Simulation summary

Zr5Ge3 on GaN(000-1) by r²SCAN => interface energy 0.95 J/m²
cubic PtAl(100) grown on B1 MgO(100) by r²SCAN+rVV10 => shortest distance across 1.89 Å, interface dipole 1.80 eV
junction between Ge0.15625Si0.84375 and Ge0.40625Si0.59375 on a (110) Si0.75Ge0.25 substrate by HSE06 + SOC => electron barrier from the first layer into the second 0.105 eV, hole barrier from the first layer into the second -0.236 eV, calculated first layer's gap 1.053 eV, calculated second layer's gap 0.922 eV
GaN with an amorphous Lu0.8Si0.2O1.6 overlayer by dielectric-dependent PBE0 (remark: a learned potential made the glass) => calculated insulator gap 6.092 eV
4H-SiC with an amorphous Hf0.6Sr0.4O1.6 overlayer by r²SCAN with hybrid band edges (remark: a learned potential made the glass) => hole barrier 2.546 eV
amorphous ZrO2 covered by crystalline Pt3Nb, with 2 O/nm² at the interface by r²SCAN (remark: a learned potential made the glass) => work function of the parted electrode 5.423 eV, unrelaxed work of separation 3.212 J/m²
Mg2Y on AlN(10-10) by r²SCAN with HSE06 band edges (remark: this method failed its lab check) => electron barrier 2.14 eV, hole barrier 3.47 eV
monoclinic HfS3(001) grown on cubic K2SnCl6(110) by r²SCAN+rVV10 => work of separation 0.16 J/m², shortest distance across 3.46 Å, interface dipole 0.00 eV
Rh(001)/Zr-ended SrZrO3(101) by r²SCAN+rVV10 (remark: this method failed a lab check: a work of adhesion's change between two substrates) => work of separation 1.81 J/m², work of adhesion (at most twice the metal's surface energy) 1.81 J/m², contact angle 114 degrees
ZrVSi/InAlP2(001) contact by r²SCAN => interface energy -0.96 J/m²
O in place of N at the interface of AlN on GaN(0001), 2.85×10¹⁴ per cm² by HSE => energy relative to the main interface site (in place of N, in the interior of GaN) -0.12 eV, energy relative to the main interface site (in place of N, in the fourth atomic layer of GaN) 0.00 eV, energy relative to the main interface site (in place of N, in the second atomic layer of GaN) 0.09 eV, energy relative to the main interface site (in place of N, in the interior of AlN) 0.43 eV
As in place of Ge at the interface of NiGe(010) on Ge(001), 1.55×10¹⁴ per cm² by r²SCAN (remark: the Fermi level reaches a band edge; an idealized interface; this method failed its lab check) => electron barrier 0.31 eV, hole barrier 0.05 eV